Within optB88-vdW, the point defect Mo_Ge (site 2 of 2) in 4H-germanium (substituted fraction x = 1/32) (remark: doubtful: it includes the strain energy of another functional's geometry) is found to have a substitution energy of 2.76 eV.
The point defect Pt_Li in NbSr₃LiO₆ [R-3c] (substituted fraction x = 1/4) was studied in HSE (remark: doubtful: it includes the strain energy of another functional's geometry), where its substitution energy equals 4.22 eV.
Within HSE, Y substituting for La in LaScGeO5 [C2/c] (1 in 4) is found to have a substitution energy of 0.22 eV.
I substituting for Te in BeZn3Te4 [P-43m] (1 in 16) was studied in r²SCAN+SOC (remark: doubtful: it includes the strain energy of another functional's geometry), where its substitution energy equals 1.87 eV.
Within r²SCAN+D3(BJ), the point defect Si_P (site 4 of 6) in Al₂GaP₃ [Pm] (substituted fraction x = 1/12) is found to have a substitution energy of 2.34 eV.
Within MACE-MPA-0 (machine-learned potential), the point defect As_Si in Pd₂ZrSi₂ [I4/mmm] (substituted fraction x = 1/10) is found to have a substitution energy of 0.68 eV.
Within HSE, Ag substituting for Ir (13-fold site) in HfIr5Al4 [P4/mmm] (1 in 20) (remark: doubtful: it includes the strain energy of another functional's geometry) is found to have a substitution energy of 2.57 eV.
Within r²SCAN, the point defect Fe_Co in Al₅CoIr₄ [P4/mmm] (substituted fraction x = 1/4) (remark: doubtful) is found to have a substitution energy of 0.60 eV.
Within PET-OMAD-S (machine-learned potential), Ba substituting for La (14-fold site) in LaRhSn2 [C2/m] (1 in 8) is found to have a substitution energy of 0.52 eV.
The point defect W_Sc in Zn₅Hf₄Sc [P4/mmm] (substituted fraction x = 1/4) was studied in GGA-PBEsol, where its substitution energy equals 1.96 eV.
Within HSE, the point defect Ag_K in Bi₂CuKS₄ [P2₁] (substituted fraction x = 1/4) is found to have a substitution energy of 2.71 eV.
Within BEEF-vdW, the point defect Au_Cd in alpha-cadmium diphosphide (substituted fraction x = 1/8) (remark: doubtful: it includes the strain energy of another functional's geometry) is found to have a substitution energy of 0.95 eV.
Within r²SCAN-L, the point defect Ga_V in wolframite-type indium orthovanadate [P2/c] (substituted fraction x = 1/4) (remark: doubtful: it includes the strain energy of another functional's geometry) is found to have a substitution energy of 6.06 eV.
Lu substituting for Sb in SnSb2Te4 [R-3m] (1 in 8) was studied in r²SCAN+rVV10, where its substitution energy equals -3.39 eV.
Within r²SCAN, the point defect Pb_Y in Al₂ScYN₄ [R3m] (substituted fraction x = 1/4) is found to have a substitution energy of 6.16 eV.
Within r²SCAN, Rb substituting for Ba (7-fold site) in orthorhombic Ba2SiO4 [Pnma] (1 in 8) is found to have a substitution energy of 5.13 eV.
Within HSE, As substituting for S (site 4 of 7) in In8SeS7 [Pm] (1 in 14) (remark: doubtful: it includes the strain energy of another functional's geometry) is found to have a substitution energy of 2.09 eV.
The point defect Si_Fe in Fe₃Ge [Pm-3m] (substituted fraction x = 1/24) was studied in rMS-RPBEl (remark: doubtful: it includes the strain energy of another functional's geometry), where its substitution energy equals 1.33 eV.
The point defect Mo_Ir in IrGe₄ [P3₁21] (substituted fraction x = 1/6) was studied in HSE (remark: doubtful: it includes the strain energy of another functional's geometry), where its substitution energy equals 2.55 eV.
The point defect Ga_Si (site 2 of 2) in Pt₂TiZrSi₂ [P-4m2] (substituted fraction x = 1/8) was studied in GGA-PBEsol, where its substitution energy equals 0.78 eV.
The point defect Pb_Sn (next to 1 Ge and 3 Sn) in Sn₅Ge₂Si₅ [Pm] (substituted fraction x = 1/10) was studied in BEEF-vdW (remark: doubtful: it includes the strain energy of another functional's geometry), where its substitution energy equals 0.66 eV.
The point defect H_O (site 1 of 4) in ZnBa₂O₃ [C2/c] (substituted fraction x = 1/12) was studied in HSE (remark: doubtful: it includes the strain energy of another functional's geometry), where its substitution energy equals 5.19 eV.
The point defect K_Cs (14-fold site) in PtCs₃H₅ [P4/mbm] (substituted fraction x = 1/12) was studied in rSCAN (remark: doubtful: it includes the strain energy of another functional's geometry), where its substitution energy equals 0.28 eV.
Mg substituting for Sc in YScAl4 [F-43m] (1 in 8) was studied in HSE, where its substitution energy equals 1.48 eV.
Within r²SCAN+D3(BJ)-ATM, La substituting for Ba in Ba2WInO6 [Fm-3m] (1 in 8) is found to have a substitution energy of 0.59 eV.
The point defect Cl_O (site 3 of 3) in double perovskite InSr₂SbO₆ (substituted fraction x = 1/24) was studied in DFT-LDA (remark: doubtful: it includes the strain energy of another functional's geometry), where its substitution energy equals 3.56 eV.
The point defect Lu_Y in yttrium tetraboride [P4/mbm] (substituted fraction x = 1/8) was studied in r²SCAN, where its substitution energy equals 0.35 eV.
Within GGA-PBEsol, the point defect Al_Si (site 5 of 5) in GeSi₁₁ [P31m] (substituted fraction x = 1/66) (remark: doubtful) is found to have a substitution energy of 0.64 eV.
Within r²SCAN+D3(BJ)-ATM, the point defect Cd_Ca in monocalcium gallate [Fd-3m] (substituted fraction x = 1/4) is found to have a substitution energy of 3.55 eV.
N substituting for S (site 4 of 4) in Ta2CuS4 [P3m1] (1 in 16) was studied in PET-MAD-S 1.6 (machine-learned potential) (remark: doubtful: it includes the strain energy of another functional's geometry), where its substitution energy equals 1.35 eV.
Within r²SCAN, the point defect As_Te (site 2 of 2) in SnPb₄Se₂Te₃ [C2/m] (substituted fraction x = 1/9) (remark: doubtful: the cells may differ in a second way, such as a distortion that only some of them made, so their differences needn't come from the stated change) is found to have a substitution energy of 1.20 eV.
Within rev-vdW-DF2, I substituting for Se (site 2 of 4) in NbW3Se8 [Pmm2] (1 in 16) is found to have a substitution energy of 0.96 eV.